amorphous 1:4:1 indium-gallium-zinc oxide, 12 Zn atoms, melt-quench model no. 7, without defects by HSE06 on r²SCAN geometries (remark: such values missed their lab check; a learned potential made the glass) => average magnitude of the ⁶⁷Zn quadrupole coupling constant C_Q over all Zn atoms 23.9 MHz, mean absolute ⁶⁷Zn C_Q of the 7 ZnO4 sites 28.6 MHz, mean absolute ⁶⁷Zn C_Q of the 5 ZnO5 sites 17.3 MHz
Al(N(CH3)2)2Cl adsorbed on Al/Cu-terminated θ-CuAl2(101) by r²SCAN+rVV10//rev-vdW-DF2 (remark: the same calculation in rev-vdW-DF2 missed its lab check on binding energies) => ΔG_ads (harmonic approximation, 200 °C, 10 Pa) -1.24 eV, ΔG_ads (harmonic approximation, 300 °C, 10 Pa) -0.92 eV, ΔG_ads (harmonic approximation, 400 °C, 10 Pa) -0.61 eV
amorphous In-Zn oxide (In:Zn = 5:1), Zn atom (neighbours O at 1.98, 1.98 and 2.05 Å; H at 1.63 Å; nearest metal In at 3.16 Å; 1.63 Å from the defect) at an O vacancy holding two H (charge +2; as one H on metal and a hydroxyl; the missing O was bonded to 2 In and 1 Zn; nearest metals Zn at 1.9 Å, In at 2.3 Å, In at 2.5 Å, Zn at 2.7 Å and In at 3.4 Å) by HSE06 ΔSCF on r²SCAN geometries (remark: not checked against measurements; a learned potential made the glass; without the cell's charged background, about 0.2 eV higher per unit of positive charge) => Zn 2p core-level binding energy shift relative to the Zn average in the defect-free film 0.35 eV
mixed H/F-terminated Ge(100)-(2×1), made from the one-H-per-dimer-atom surface by replacing 6.3 H per nm² with F, removal of one surface atom as GeF4(g), A = 1.28 nm² per surface cell by RPBE//r²SCAN+rVV10 (remark: not checked against measurements; an upper bound) => removal energy at the easiest site found, with any ligands taken from the surface 2.51 eV